Calculated properties

[HSE06 on r2SCAN geometries] amorphous InGaZnO4, O atom (bonded to 2 Ga and 2 Zn; 3.93 Å from the defect) at interstitial H (charge +1; as a hydroxyl; nearest metals In at 2.5 Å, Zn at 2.5 Å, Zn at 2.5 Å, Ga at 2.8 Å and Zn at 3.1 Å) (remark: such values missed their lab check; a learned potential made the glass): ¹⁷O quadrupolar coupling constant C_Q = 4.16 MHz
[r2SCAN meta-GGA] zinc diffusion in bulk face-centered cubic rhodium (remark: this method missed its lab check): relative energy of substitutional Zn, referenced to the most stable Zn state there = 0.00 eV, relative energy of the substitutional Zn–vacancy pair on Rh sites, referenced to the most stable Zn state there = 1.78 eV
[r2SCAN+rVV10] Ru(0001), with a quarter layer of O in hcp hollows (2×2), band of the bend of CH bonded to two C and Pt (mixed with the C-C stretch of CH bonded to two C and Pt; antisymmetric deformation of CH3 bonded to Pt; the highest in wavenumber of 5 such; one mode per cell) at the reacting site after the step Pt(MeCp)Me3 → C9H15Pt* + H* (Pt(MeCp)Me3 dissociates at a C-H bond of the ring's methyl), cell area 1.0 nm² (remark: such values missed their lab check in r2SCAN+rVV10; the product may have lower forms): harmonic frequency = 1441 1/cm
[r2SCAN+rVV10//rev-vdW-DF2] CH₃OH* + O* → CH₃O* + OH* on Mo(110) (6.2 O/nm² precoverage), surface cell area 1.12 nm² (remark: not checked against measurements): reaction energy with each species adsorbed separately = -0.62 eV
[HSE06 hybrid DFT] interstitial C near the interface of nitrided SiO2 on 4H-SiC(11-20), 0.9 Å into the 4H-SiC from interface 2, bonded to 1 C + 2 Si at charge +2, bonded to 4 Si at charge -2 (remark: one site in one model; the defect moves or rebonds away from this site; this method missed its lab check): Franck–Condon level for +1 → 0 above the valence band top of 4H-SiC = 1.76 eV, E_relax after vertical transition (+1 → 0) = 0.61 eV, Franck–Condon level for 0 → +1 above the valence band top of 4H-SiC = 0.50 eV, E_relax after vertical transition (0 → +1) = 0.64 eV, ΔQ (+1/0) = 1.8 amu^½ Å
[r2SCAN meta-GGA] amorphous In-Ga-Zn-O (In:Ga:Zn = 1:3:6), Zn atom (bonded to 3 O; to 4 O without the defect; 2.99 Å from the defect) at an O vacancy holding two H (charge +2; as one H on metal and a hydroxyl; the missing O was bonded to 3 In and 1 Zn; nearest metals In at 2.2 Å, In at 2.4 Å, Zn at 2.5 Å, In at 3.1 Å and In at 3.2 Å) (remark: such values missed their lab check; a learned potential made the glass): QCC C_Q for Zn-67 = 52.6 MHz, ηQ = 0.40
[r2SCAN meta-GGA] amorphous In-Ga-Zn-O (In:Ga:Zn = 1:3:2), O atom (bonded to 2 Ga and 2 Zn; 3.08 Å from the defect) at interstitial H (charge +1; as a hydroxyl; nearest metals Ga at 2.3 Å, Zn at 2.4 Å, Zn at 2.5 Å, Zn at 2.7 Å and Ga at 2.9 Å) (remark: not checked against measurements; a learned potential made the glass; includes a lasting rearrangement of the glass; without the cell's charged background, about 0.2 eV higher per unit of positive charge; with the core hole its sign may differ): initial-state O 1s binding energy relative to the average for oxygen in the defect-free film = 0.48 eV, initial-state chemical shift of the O 1s XPS binding energy from the same atom's defect-free value = -0.01 eV
[rev-vdW-DF2] adsorbate-free Ir(111) surface, ordered monolayer of the carboxylic acid C13H26O2 (R-COOH → RCOO* + ½ H2, R = dodecyl), 4.49 × 10¹⁴ molecules/cm², 2 per cell (remark: this kind of calculation missed its lab check; such changes were mostly too negative): work function difference (coated minus uncoated) = -2.02 eV
[LAK on r2SCAN geometries] amorphous In-Ga-Zn-O (In:Ga:Zn = 5:1:3), Ga atom (neighbours O at 1.81, 1.82 and 1.85 Å; H at 1.65 Å; nearest metal Zn at 3.07 Å; 1.65 Å from the defect) at an O vacancy holding one H (charge +1; as H on metal; the missing O was bonded to 1 In, 1 Ga and 1 Zn; nearest metals Ga at 1.7 Å, Zn at 1.8 Å, In at 2.3 Å, Zn at 3.4 Å and In at 3.5 Å) (remark: such values missed their lab check; a learned potential made the glass): ⁷¹Ga quadrupole coupling C_Q (eQV_zz/h) = 14.6 MHz, ηQ = 0.84
[HISS] near-interfacial As vacancy in the Al₂O₃/GaAs(001) heterostructure (Ga-terminated substrate), 1.7 Å into the GaAs from interface 1, the upper cation-terminated (001) face of GaAs against Al2O3, at a site bonded to 4 Ga, Fermi level at the VBM of GaAs, against grey As (remark: one site in one model; the defect moves or rebonds away from this site; not checked against measurements): E_f (q = -2) = 6.37 eV, E_f (q = -3) = 7.04 eV
[HSE06 hybrid DFT] 2H-WSe2 (P63/mmc), N on Se's site, net spin 1 μB at charge 0 and 0 μB at charge -1: transition level ε(0/−) measured from the VBM = 0.33 eV, transition level ε(0/−) measured down from the CBM = 1.10 eV
[HSE06 on r2SCAN geometries] amorphous gallium-zinc oxide (1:1 Ga:Zn), O atom (bonded to 1 Ga and 2 Zn at 1.81 to 1.98 Å) (the lower in coupling of 2 such), quenched, defect-free, sample ID 5 (remark: such values missed their lab check; a learned potential made the glass): ¹⁷O quadrupolar coupling constant C_Q = 4.85 MHz
[B3LYP-D4/C-PCM with no outer waters] aqueous [Zr(C4H4O6)(OH)(H2O)4]⁺, distorted pentagonal bipyramidal, singlet, ligand bound by 1 alcohol O and 1 carboxyl O, protonated at alcohol O and carboxyl O; ligand, in any protonation state: L-tartrate: highest harmonic frequency = 3831 1/cm
[rev-vdW-DF2] solid Cr(C8H12BN)(CO)3 (C8H12BN has SMILES C1=CB2CCCCN2C=C1), molecular solid, space group: P21/c, formula units per primitive cell: 4 (remark: this method missed its lab check on differences between like compounds; this functional's sublimation energies depend on the pseudopotentials): sublimation energy at 0 K without ZPE = 117.1 kJ mol⁻¹, Δ_subH at 298 K = 111.3 kJ mol⁻¹, intermolecular cohesive energy (molecules fixed in their crystal conformation) = 121.2 kJ mol⁻¹, ΔE_relax (isolated molecule, crystal geometry → optimized geometry) = -4.1 kJ mol⁻¹
[r2SCAN meta-GGA] Al substituting for Si at the coincidence interface of tetragonal MoSi2(110) with bcc Ta(110), substituting for Si 1.2 Å from the interface plane, one solute atom per 1.06 nm², matched at 3:7 surface cells, rotated by 24.7°, Ta strained by 1.4% and -3.1% (remark: not checked against measurements; an idealized interface, with no sites tried inside the Ta): energy of the segregated solute minus that of the solute on a substitutional site in bulk MoSi₂ = 0.41 eV
[HSE06 hybrid DFT] β-Si₃N₄ (P6₃/m), Al substitutional on Si paired with a H interstitial, total magnetization (μB): 0 for q = 0, 1 for q = -1, metastable minimum for q = -1 (remark: one charge is never the lowest (negative U); such barriers missed their lab check, and real ones can be far lower): classical hole capture barrier at charge -1 from the configuration coordinate diagram = 2.14 eV
[RPBE on rescaled r2SCAN geometries] W2C (P-31m), F trapped at a vacancy of W, F next to 3 W and 1 C, including the vacancy's formation, F taken from F2 gas, removed W referred to the pure element (remark: not checked against measurements): solution energy E_sol excluding zero-point energy = 0.10 eV, heat of solution with the ZPE correction calculated in r2SCAN = 0.13 eV
[ωB97X-D3(BJ)] gas-phase abstraction TaH3Cp2 + NH2 → TaH2Cp2 + NH3: Hirshfeld partial charge on the Ta atom of the first product = 0.26 e, length of the new nitrogen–hydrogen bond in the second reaction product = 1.01 angstrom, Mayer bond order (MBO) of the newly formed N–H bond in the second product = 1.00, N Hirshfeld charge (product 2) = -0.33 e
[r2SCAN+rVV10] Pca2₁ HfO₂ with Al on 6.25% and W on 3.12% of the cation sites, all stresses relaxed to zero, one SQS model Hf₂₉Al₂WO₆₄, homogeneous (not domain-wall) switching with polar and spacer layers swapped (remark: this method missed its lab check; real films switch at far lower fields): intrinsic coercive field from the maximum slope of the switching path, forward = 9.1 MV/cm, intrinsic coercive field for backward switching, from the steepest slope of the energy path = 10.4 MV/cm
[r2SCAN + one-dimensional multiphonon theory with HSE06 coupling] corundum (Al₂O₃), As substitutional on Al, total magnetic moment 1 μB for q = +1 and 0 μB for q = 0 (remark: one charge is never the lowest (negative U); such values missed their lab check badly, and real capture can be far faster): σp(T = 300 K) for direct multiphonon capture of a hole at a defect of charge 0 = 9e-18 cm²
[r2SCAN ΔSCF on r2SCAN+rVV10 geometries] bare AlN(10-10), C atom (bonded to 3 C and Ru; one of 2 alike) of intact adsorbed Ru(EtCp)2, coverage 0.59 per nm² (remark: not checked against measurements; partly dissociated, with a bond stretched by over 18%): core-level C 1s binding-energy shift (relative to C bonded to 3 C and Ru in gaseous Ru(EtCp)2) = -0.41 eV, initial-state part of the C 1s shift (relative to C bonded to 3 C and Ru in gaseous Ru(EtCp)2) = 0.62 eV, final-state (screening) part of the C 1s shift (relative to C bonded to 3 C and Ru in gaseous Ru(EtCp)2) = -1.03 eV
[r2SCAN meta-GGA] Fe at the Mo(110)/α-quartz SiO₂(0001) coincidence interface with O-terminated SiO₂, interfacial solute density of one atom per 1.19 nm², 17:6 surface cells in coincidence at 4.7°, SiO₂ side strained by -0.9% and -4.3% (remark: this method missed its lab check; an idealized interface, with no sites tried inside the SiO2; the partner has distorted; the conductor would break within itself first; the fracture surfaces are metastable; the bare oxygen-rich face may have a lower form): free-surface minus interface segregation energy per solute atom (Rice-Wang, negative = embrittling), with the solute on the Mo fracture surface = 0.05 eV, change in work of separation per unit area (solute on the Mo fracture surface) = 0.01 J/m2
[r2SCAN-D4/SMD//B3LYP-D4 with 12 explicit outer waters] reaction [Zn(C₂H₈N₂)₂(H₂O)₂]²⁺ + C₂H₈N₂ ⇌ [Zn(C₂H₈N₂)₃]²⁺ + 2 H₂O in aqueous solution, ligand, in any protonation state: ethylenediamine (remark: the same calculation in ωB97M-V/SMD missed its lab check; the method's mean absolute error on like measurements is 2.9 log units; a structure keeps a stray imaginary mode): log stability constant (log₁₀ K) at 25 °C = 2.0
[RPBE on rescaled r2SCAN geometries] AlSc (Pm3̄m), free-standing (110) nanofilm (thickness 1.43 nm), 6 atomic layers thick, [11̄0] transport direction, T = 300 K (remark: not checked against measurements): width-normalised ballistic conductance for a chemical potential shift of -0.2 eV = 7.08 G₀/nm, width-normalised ballistic conductance for a chemical potential shift of -0.1 eV = 6.64 G₀/nm, width-normalised ballistic conductance for a chemical potential shift of +0.1 eV = 7.23 G₀/nm, width-normalised ballistic conductance for a chemical potential shift of +0.2 eV = 8.43 G₀/nm